Y4AsBiSb2 (space group Cmmm), -3.6% biaxial strain in the (001) plane; DFT-PBEsol; electronic DOS in a window of about ±0.2 eV centered on the Fermi energy 0.165 states/eV per atom; ΔE vs. the undeformed cell 31.76 meV atom⁻¹; average in-plane normal stress (+ tensile, − compressive) -5.377 GPa
sodium terbium oxide (NaTbO₂) (space group No. 141), -0.5% biaxial strain in the (001) plane; PBEsol+U; calculated band-gap energy 3.76 eV
hafnium aluminum silicide (HfAlSi) (space group No. 43); DFT-PBEsol; B0 124 GPa
Mg₂Cd₄SeSTe₄ (space group No. 8); MACE-MPA-0 (machine-learned potential); formation energy -0.69 eV per atom
niobium chromium carbide (Nb₃CrC₄) (space group No. 221), +1% biaxial strain in the (001) plane; DFT-r2SCAN (remark: without LO-TO splitting); highest-frequency Γ mode without LO–TO splitting 614 1/cm
cinnabar HgTe, -1% biaxial strain in the (11-20) plane; PET-OMAD-S (machine-learned potential); lowest optical phonon frequency at Γ (imaginary shown as negative) 19.43 1/cm
In₃Al₂P₄N (space group No. 160); DFT-r2SCAN; volume per atom 21.4 Å³ per atom
ordered Cs₀.₅Rb₀.₅AuO₂ (space group No. 38), at 2 GPa; DFT-r2SCAN; volume per atom 21.1 Å³ per atom
platinum silicide (Pt₂Si) (space group No. 225); HSEsol; electronic DOS in a window of about ±0.2 eV centered on the Fermi energy 0.469 states/eV per atom; average band velocity magnitude at EF 6.445 10⁵ m/s
Mo₃TeS₂Se₃ (space group No. 8); rVV10; B0 49 GPa
Pd3IrGeSi3 (space group R3); N12; formation energy -0.57 eV per atom
Ti2V3CN4 (space group P-6m2); DFT-PBEsol; formation energy -1.12 eV per atom